Q: What does r2SCAN+U give for lithium nickel silicate (Pc)?
A: The formation energy is -2.37 eV per atom.

Task: estimate the DFT (r2SCAN) result for IrLuSr2O6 (P2_1/c).
Answer: Sr 4d projected DOS at the Fermi level (states/eV per Sr atom) 0.046, Lu 5d projected DOS at the Fermi level (states/eV per Lu atom) 0.086, Lu 4f projected DOS at the Fermi level (states/eV per Lu atom) 0.028, Ir 5d projected DOS at the Fermi level (states/eV per Ir atom) 1.76 and O 2p projected DOS at the Fermi level (states/eV per O atom) 0.19